* RbZnP3O9 in R3, No. 146: r2SCAN r2SCAN electronic dielectric constant 2.31